Simulation summary

short-circuited Mo(110)/Pca2_1-Hf0.5Zr0.5O2(001)/Mo(110) heterostructure, 8 cation planes thick, ordered alloy, bcc Mo strained to fit the film, single domain, polarization counted from cubic fluorite, with Ge in place of all the outermost cations at its top interface, polarized away from the top interface, at the interface that the polarization points toward by r2SCAN+rVV10 (remark: not checked against measurements; an interface reacted; the film became distorted at an interface; the film reconstructed here) → interfacial O–Mo contact density (O in the film, Mo in the electrode) 11.4 per nm², shortest O(film)–Mo(electrode) distance 2.10 Å, average contact length d_avg from oxygen in the film to molybdenum in the electrode 2.17 Å, interfacial Hf–Mo contact density (Hf in the film, Mo in the electrode) 13.9 per nm², shortest Hf(film)–Mo(electrode) distance 2.81 Å, average contact length d_avg from hafnium in the film to molybdenum in the electrode 3.32 Å